Calculated properties

| Compound | Symmetry | Method | Bulk modulus K [GPa] |
|---|---|---|---|
| weberite-type Na2Te2O7 | - | r2SCAN | 112 |
| KBeN | Cmce | r2SCAN | 59 |
| Ni3Pt2Te | P4/nmm | r2SCAN | 57 |
| SrSi2S5 | I-42d | r2SCAN | 36 |
| W3P | I-42m | r2SCAN | 309 |
| Mo3Ni20B6 | Imm2 | r2SCAN | 262 |
| Ti13Pt19N6 | Pm-3m | r2SCAN | 246 |
| Ba5La3Sb6 | P21 | r2SCAN+rVV10 | 38 |
| PtHf7V8W4O48 | P1 | r2SCAN | 42 |
| NaY2Al7C7 | P63/mmc | r2SCAN | 130 |
| RhIr2S4 | C2/m | r2SCAN+rVV10 | 180 |
| Sc3CO2 | C2/m | r2SCAN | 179 |